{"formula": "CaBeAsF", "sg": "P4/nmm, #129", "xc": "G0W0 with the Wannier-Mott model (from r2SCAN)", "remark": "with the binding by the Wannier-Mott model", "calculated Eg^opt (G0W0+BSE) [eV]": 2.36, "lowest direct exciton energy (G0W0+BSE) [eV]": 2.36}
{"formula": "ordered Ba0.5Sr0.5CuO2(211) surface", "sg": "P4/mmm, #123", "xc": "r2SCAN meta-GGA", "surface energy σ [J m-2]": 0.99}
{"formula": "MnCo", "sg": "P4/mmm", "xc": "r2SCAN meta-GGA", "cell volume per atom [Å³ per atom]": 11.8}
{"formula": "potassium thioantimonite (K3SbS3)", "sg": "P213, #198", "xc": "r2SCAN+rVV10", "total magnetic moment per atom [μB per atom]": 0.00}
{"formula": "ErTiSi", "sg": "P4/nmm", "case": "(001) surface", "xc": "r2SCAN meta-GGA", "surface energy σ [J m-2]": 0.91}
{"formula": "Co5O8", "sg": "F-43m, #216", "xc": "r2SCAN meta-GGA", "largest site-resolved magnetic moment [μB]": 2.64, "Js [T]": 0.46, "magnitude of the spin polarization at the Fermi level [%]": 100, "min(E_non-FM) − EFM [meV per magnetic atom]": 54}
{"formula": "ZnSiAsP", "sg": "Cc, #9", "case": "light: 520, lifetime: 1, gap: HSE06, bands: semilocal", "xc": "a photovoltaic cell's simulation (drift-diffusion, with HSE06's gap and AMSET on r2SCAN's bands)", "power conversion efficiency under 520 nm laser illumination [%]": 7.1, "open-circuit voltage under 520 nm laser illumination [V]": 1.15, "short-circuit current per unit incident power under 520 nm laser illumination [mA/W]": 83, "fill factor (FF) under a 520 nm laser [%]": 74}
{"formula": "Sc3NiC4", "sg": "Immm, #71", "xc": "r2SCAN meta-GGA", "formation energy from the elements [eV per atom]": -0.54}